Compound  Case  Functional  Result
transition state 1 of aqueous Ga-O bond cleavage in Ga(OH)2(H2O)-OGa(OH)2(H2O), modelling Ga2O3, by HF2⁻ as the attacking anion with NH4⁺ as the cation  3 further explicit waters, etchant at 1 mol/L, its parts already together, a path on which the metal first binds the new group; at this point: Ga-F forms  B3LYP-D4/C-PCM  imaginary frequency magnitude 75 cm-1
transition state of the gas-phase protolysis MoCp2Cl2 + N2H4 → Mo(NH2NH)CpCl2 + CpH  singlet PES  ωB97X-D3(BJ)  imaginary frequency magnitude 1464 cm-1; sum of Hirshfeld charges on the atoms of the first reactant -0.21 e
first-order saddle point along the gas-phase oxidative-addition pathway from Mo(C6H6)(CO)2 + CH3CH2I to Mo(C2H5)(C6H6)I(CO)2  singlet PES  ωB97X-D3(BJ)  imaginary frequency magnitude 489 cm-1; sum of Hirshfeld charges on the atoms of the first reactant -0.02 e
the transition state of the gas-phase ligand exchange VOCl3 + SiH(CH3)3 → VH(O)Cl2 + SiCl(CH3)3  singlet path  ωB97X-D3(BJ)  imaginary frequency magnitude 185 cm-1; vanadium–silicon interatomic distance for the additional bond joining the reactants 3.10 Å; MBO of the extra V–Si bond between the two reactants 0.22; sum of Hirshfeld charges on the atoms of the first reactant -0.20 e
TS of the addition reaction RuO4(g) + GeH4(g) → RuO2(GeH3O)(OH)(g)  singlet PES  ωB97X-D3(BJ)  imaginary frequency magnitude 605 cm-1; sum of Hirshfeld charges on the atoms of the first reactant -0.07 e
the transition state of the gas-phase ligand exchange Si(CH3)(OCH3)3 + Al(CH3)3 → Si(CH3)2(OCH3)2 + Al(CH3O)(CH3)2  singlet path  ωB97X-D3(BJ)  imaginary frequency magnitude 116 cm-1; silicon–aluminum interatomic distance for the additional bond joining the reactants 2.81 Å; MBO of the extra Si–Al bond between the two reactants 0.13; sum of Hirshfeld charges on the atoms of the first reactant -0.02 e
transition structure for formation of GaHF2 and SiF(CH3)3 via gas-phase ligand exchange of GaF3 with SiH(CH3)3  singlet PES  ωB97X-D3(BJ)  imaginary frequency magnitude 214 cm-1; gallium–silicon interatomic distance for the additional bond joining the reactants 2.85 Å; MBO of the extra Ga–Si bond between the two reactants 0.17; sum of Hirshfeld charges on the atoms of the first reactant -0.20 e
transition state of the gas-phase oxidative addition Pt(CH3)2(cod) + PH3 → PtH(CH3)2(PH2)(cod)  singlet path; cod: 1,5-cyclooctadiene  ωB97X-D3(BJ)  imaginary frequency magnitude 180 cm-1; sum of Hirshfeld charges on the atoms of the first reactant 0.06 e
transition structure for formation of Pt(CH3)F5 and In(CH3)2F via gas-phase ligand exchange of PtF6 with In(CH3)3  step 2 of 2 on the triplet surface  ωB97X-D3(BJ)  imaginary frequency magnitude 197 cm-1; fluorine–indium interatomic distance for the additional bond joining the reactants 2.11 Å; MBO of the extra F–In bond between the two reactants 0.45; sum of Hirshfeld charges on the atoms of the first reactant -0.81 e; integrated spin density on the atoms of reactant 1 0.21
the transition state of the gas-phase protolysis Hf(CH3O)3(OH) + H2O → Hf(CH3O)2(OH)2 + CH3OH  singlet path  ωB97X-D3(BJ)  imaginary frequency magnitude 795 cm-1; sum of Hirshfeld charges on the atoms of the first reactant 0.02 e
transition state for protolytic elimination of HBr from TaBr5 + (CH3)2NNH2 to form Ta(CH3N(CH3)NH)Br4 in the gas phase  singlet PES  ωB97X-D3(BJ)  imaginary frequency magnitude 750 cm-1; sum of Hirshfeld charges on the atoms of the first reactant -0.25 e
the transition state of the gas-phase ligand exchange ReF6 + Al(C2H5)3 → Re(C2H5)F5 + Al(C2H5)2F  doublet path  ωB97X-D3(BJ)  imaginary frequency magnitude 135 cm-1; sum of Hirshfeld charges on the atoms of the first reactant 0.14 e; integrated spin density on the atoms of reactant 1 0.97